Simulation summary

a-Ge₂₀Si₁₃Te₆₇ by DFT (r2SCAN) (remark: a learned potential made the glass) -> total dielectric constant (electronic + ionic) 19.106
amorphous 68.1In₂O₃–31.9HfO₂ (mol%) by DFT (r2SCAN) (remark: a learned potential made the glass) -> total dielectric constant (electronic + ionic) 16.503
a-Ge₃₄Te₃₄Se₃₂ by DFT (r2SCAN) (remark: a learned potential made the glass) -> total dielectric constant (electronic + ionic) 16.432
amorphous Sn39Al31Ga30 oxide by DFT (r2SCAN) (remark: a learned potential made the glass) -> total dielectric constant (electronic + ionic) 11.256